Calculated properties

At the HSE06 level, interstitial O in α-Al2O3 (space group R-3c) (charge +2, spin 1, about C1 symmetry, nucleus: O with 4 Al at 1.88 to 2.02 Å, 3.48 Å from the atom with the most spin) (remark: a lower, rearranged state exists; the ground state is unsure) shows a net p spin on the atom (in its PAW sphere) of 0.021 electrons.

At the HSE06 on r2SCAN geometries level, a Zn atom (bonded to 5 O at 1.88 to 2.46 Å) in low-density non-crystalline InGaZnO4 (mass density 4.75 g/cm³) (no defects, quench #2) (remark: such values missed their lab check; a learned potential made the glass) shows a quadrupole coupling C_Q of ⁶⁷Zn of -29.5 MHz.

At the rev-vdW-DF2 level, the reaction cyclo[C(CH2CH3)(SiI)CHCHCHCH]* → cyclo[C(CH2CH3)(Si)CHCHCHCH]* + I* on Si-terminated NiSi2(111) (remark: not checked against measurements) shows a reaction energy (each species adsorbed separately) of 0.01 eV.

According to DLPNO-CCSD(T)/CBS//B3LYP-D4 plus ωB97M-V/SMD solvation with no outer waters, the aqueous-phase ligand exchange [In(C2O4)(H2O)4]⁺ + C2O4²⁻ → [In(C2O4)2(H2O)2]⁻ + 2 H2O (ligand, in any protonation state: oxalate) (remark: the same calculation in ωB97M-V/SMD missed its lab check; the method's mean absolute error on like measurements is 9.5 log units) has a log10 of the binding constant at 25 °C of 18.9.

At the B2GP-PLYP-D3(BJ)//ωB97X-D3(BJ) level, gaseous CuCp(PMe3) (name: (cyclopentadienyl)(trimethylphosphine)copper) (remark: not checked against measurements) shows a vertical ionization energy of 7.06 eV and an adiabatic ionization energy of 6.89 eV.

According to ωB97X-D3(BJ), gaseous OsI3 (name: osmium triiodide) has a Hirshfeld charge on the Os atom of 0.11 e, a least positive Hirshfeld charge on one I atom of -0.06 e, a most positive Hirshfeld charge on one I atom of 0.02 e, a Hirshfeld spin population on the Os atom of 2.23 and a Hirshfeld spin population on each I atom of 0.26.

According to ωB97X-D3(BJ), Al(C2H5)3 + CH3 → Al(CH3CH)(C2H5)2 + CH4 (abstraction, gas phase) has a reaction entropy at 298 K and 1 bar of 0.8 J/(mol K) and a zero-point contribution to the reaction enthalpy of 7.0 kJ/mol.

At the optB88-vdW//rev-vdW-DF2 level, CH2C adsorbed on Al/Ir-terminated IrAl(110) (remark: the same calculation in rev-vdW-DF2 missed its lab check) shows a formation energy (against CH4(g) and H2(g)) of 2.34 eV.